Computed values

Calculations on the etch step (*O)SiF3 + H2O(g) → *OH + SiF3(OH)(g) (H2O breaking the last Si-O back bond; once the site has reacted with 2 HF) on amorphous SiO2 with an OH coverage of 4.1 nm⁻² (one Si at the site coordinated before the step to F at 1.57, 1.57 and 1.57 Å and O at 1.59 Å, 1.45 nm² simulation cell) with r²SCAN+rVV10 (remark: one patch of a glass that a learned potential made; one site of one small amorphous model; the surface is metastable, as it has a lower form) yield a ZPE correction to the activation energy from the adsorbed state of -0.09 eV, a zero-point contribution to the energy of the transition state above the separated reactants of 0.02 eV, a ZPE correction to the adsorption energy before reaction of 0.11 eV and a zero-point energy correction to the reaction energy, from separated reactants to separated products of 0.03 eV.
With HSE06 hybrid DFT, we obtain for an Al-on-Zr substitution in HZO (HfZrO4) (space group Pc) (polar orthorhombic phase, Hf and Zr in alternate (001) planes, charge 0, spin 1/2, about C1 symmetry, nucleus: Zr with 7 O at 2.03 to 2.31 Å, 4.79 Å from the atom with the most spin) (remark: a lower, rearranged state exists; the isotropic part lacks core polarization) a ⁹¹Zr dipolar hyperfine term T (A∥ = a_iso + 2T) of -0.63 MHz.